First-principles data

1. Sn₄CdSeTe₄ [No. 160]: DFT-PBEsol mean atomic volume 29.2 A^3/atom
2. GaAlB2N4 [Cm], -1.6% biaxial strain in the (100) plane: TM (remark: doubtful: the cell isn't fully relaxed) mean atomic volume 8.1 A^3/atom
3. GeSiC [No. 156]: hybrid DFT (HSE06) mean atomic volume 14.0 A^3/atom
4. Mn₂CoGe [No. 216], -2% biaxial strain in the (001) plane: DFT (r2SCAN) (remark: doubtful: the run may have ended in a false, metastable or unconverged electronic or spin state) mean atomic volume 13.1 A^3/atom
5. Rh₂CoAl₄ [No. 166]: optPBE-vdW mean atomic volume 14.5 A^3/atom
6. Ga₃AlNAs₃ [No. 6]: HISS mean atomic volume 18.9 A^3/atom
7. ordered Ge₀.₅Si₃.₅C [No. 160], at 4 GPa: HSE12s mean atomic volume 15.7 A^3/atom
8. LaAs₂P [No. 6]: DFT-PBEsol mean atomic volume 22.7 A^3/atom